Within rev-vdW-DF2, the reaction Rh(acac)(cod)* → Rh(cod)* + acac* on Rh(111) precovered with 4.5 C2H5 per nm² (1.57 nm² cell, acac: acetylacetonate, cod: 1,5-cyclooctadiene) (remark: this method missed its lab check on clean surfaces' barriers; the barrier may be too high, as the path starts above the reactants' lowest state) is found to have an activation energy (E_a) relative to the adsorbed reactant state of 1.41 eV and an E_TS relative to the gas-phase reactant of 0.63 eV.
Within r²SCAN, a regular Ge-Ge bond with added H and F near the interface of GeO2 on Ge(001) (1.1 Å into the Ge from interface 1) (remark: one site in one model; this method missed its lab check) is found to have a Ge–H separation at charge state 0 of 1.533 Å, a Ge-H stretch harmonic vibrational frequency in the 0 charge state of 2108 1/cm, an anharmonic Ge-H stretch vibration wavenumber, q = 0 of 2044 1/cm, a harmonic Ge–²H stretching frequency, charge state 0 of 1501 1/cm and an anharmonic Ge-D stretch wavenumber at charge state 0 of 1469 1/cm.